| formula | symmetry | method | bulk elastic modulus [GPa] |
|---|---|---|---|
| Ac2CdAs2P2 | P21 | r²SCAN | 62 |